Computed values

Formula & Symmetry & Case & Functional & Remark & Energy of formation [eV/atom] & experiment \\
\hline
Al4InGaTe3Se3 & - & 2D slab & DFT-r2SCAN & - & -0.61 & - \\
ordered Ga0.5Al0.5N & Pmn2_1 & - & DFT-r2SCAN & doubtful: it includes the strain energy of another functional's geometry & -1.10 & - \\
YFePt4 & P-6m2 & - & DFT-r2SCAN & doubtful: it includes the strain energy of another functional's geometry & -0.61 & - \\
W2MoN3 & Pmn2_1 & - & DFT-PBE & - & -0.18 & - \\
MoO3-II & P2_1/m & - & SCAN & doubtful: it includes the strain energy of another functional's geometry & -2.10 & MoO3 (Pnma): formation enthalpy -181.5 kcal/mol \\
Cr3Fe4 & C2/m & - & SevenNet-0 (machine-learned potential) & - & -0.03 & - \\
ZrTaCN & P3m1 & - & rev-vdW-DF2 & doubtful: it includes the strain energy of another functional's geometry & -1.19 & - \\
Si4GeC3 & P3m1 & - & rev-vdW-DF2 & doubtful: it includes the strain energy of another functional's geometry & 0.04 & - \\
Pd3BiSbSe2 & C2/m & - & DFT-PBE & - & -0.37 & - \\
Cs3TaO8 & I-42m & - & MACE-MPA-0 (machine-learned potential) & - & -1.62 & - \\
β-CdIn2Se4 & I-4 & - & DFT-PBEsol & - & -0.53 & - \\
Fe2AsCl & P4mm & sheet, 1 layer & PBE+D3(BJ) & - & 0.00 & - \\